Y8PSe4S3 (R-3m), neutral P_{Se} (site 1 of 2), vs. pure elements, 32 atoms/cell / DFT-r2SCAN / formation energy: 0.22 eV
Mg5Zn (P4/mmm), neutral H_{i}, 54-atom cell, Zn-rich growth conditions / DFT (LDA) (remark: doubtful: it includes the strain energy of another functional's geometry) / formation energy: -0.20 eV
Zr3Co2Zn (P4/mmm), neutral N_{i}, vs. pure elements, 24 atoms/cell / DFT-PBEsol / formation energy: -2.95 eV
TiCu5In2 (P4/mmm), neutral Cu-on-In antisite (14-fold site), 32-atom cell, from the pure elements / DFT-r2SCAN / formation energy: 0.44 eV
NbMo15 (Pm-3m), neutral V_{Mo} (site 4 of 4), 32-atom cell, Nb-rich growth conditions / DFT-PBEsol / formation energy: 3.07 eV
Ti5P3 (P6_3/mcm), neutral Ti_{P}, 32-atom cell, P-rich growth conditions / PET-OMAD-S (machine-learned potential) / formation energy: 5.87 eV
ordered PbS0.375Se0.125Te0.5 (R-3m), neutral V_{Pb} (next to 3 S and 3 Te), vs. pure elements, 32 atoms/cell / DFT-r2SCAN / formation energy: 2.39 eV
Ga7P3As4 (R3m), neutral V_{Ga} (site 5 of 7), vs. pure elements, 42 atoms/cell / DFT (LDA) (remark: doubtful: it includes the strain energy of another functional's geometry) / formation energy: 4.43 eV
Ti2TaW2N5 (P3m1), neutral V_{W} (site 2 of 2), vs. pure elements, 40 atoms/cell / DFT-HSE06 (remark: doubtful: it includes the strain energy of another functional's geometry) / formation energy: 0.16 eV
IrCo6Ni (P-6m2), neutral Co vacancy (site 1 of 2), 24-atom cell, from the pure elements / DFT-PBEsol / formation energy: 2.13 eV
Mg4Ag3 (R-3), neutral Ag_{Mg} (next to 6 Ag and 2 Mg), 28-atom cell, Ag-rich growth conditions / DFT-PBEsol / formation energy: -0.29 eV
MgZnGe3O8 (Cm), neutral V_{Ge} (site 1 of 2), vs. pure elements, 26 atoms/cell / DFT-HSE06 (remark: doubtful: it includes the strain energy of another functional's geometry) / formation energy: 11.01 eV
B3PAsSb (Cm), neutral V_{Sb}, vs. pure elements, 36 atoms/cell / DFT-HSE06 (remark: doubtful: it includes the strain energy of another functional's geometry) / formation energy: 4.83 eV
H3OBr, neutral V_{H} in a sheet, vs. pure elements, 35 atoms/cell / DFT-PBEsol / formation energy: 2.37 eV
CsRbTeF6 (P3), neutral V_{F} (4-fold site), vs. pure elements, 27 atoms/cell / r²SCAN+D3(BJ)-ATM / formation energy: 4.27 eV
Ga4NP3 (P3m1), neutral P_{N}, vs. pure elements, 32 atoms/cell / BEEF-vdW / formation energy: -1.30 eV
hcp Hf (P63/mmc), neutral Hf interstitial, 36-atom cell, from the pure elements / DFT-r2SCAN (remark: doubtful: two programs disagree under PBEsol) / formation energy: 4.91 eV
SrAl2S4 (Cccm), neutral S vacancy (site 2 of 2), 28-atom cell, from the pure elements / PET-OMat-S+D3(BJ) (machine-learned potential) / formation energy: 3.84 eV
YPt2Zn (P4/mmm), neutral Pt_{Zn}, vs. pure elements, 32 atoms/cell / DFT-r2SCAN (remark: doubtful: it includes the strain energy of another functional's geometry) / formation energy: 0.21 eV
Pd7In3 (C2/m), neutral V_{Pd} (site 2 of 4), 30-atom cell, Pd-rich growth conditions / DFT-PBEsol (remark: doubtful: it relaxed to a cell whose proportions differ from the given one's by over 8%) / formation energy: 1.18 eV
MgPt6Sn (P4/mmm), neutral V_{Mg}, vs. pure elements, 32 atoms/cell / MS0 (remark: doubtful: it includes the strain energy of another functional's geometry) / formation energy: 4.00 eV
ordered In0.75Al0.25As (P-4m2), neutral In_{As} (next to 2 Al and 2 In), vs. pure elements, 32 atoms/cell / SevenNet-l3i5 (machine-learned potential) / formation energy: 1.99 eV
Ti3Rh4Au (R-3m), neutral Au_{Rh} (11-fold site), vs. pure elements, 32 atoms/cell / r²SCAN+SOC (remark: doubtful: it includes the strain energy of another functional's geometry) / formation energy: 1.30 eV
Pd5CuIn2 (Pbam), neutral N_{i}, vs. pure elements, 32 atoms/cell / optB88-vdW (remark: doubtful: it includes the strain energy of another functional's geometry) / formation energy: 1.98 eV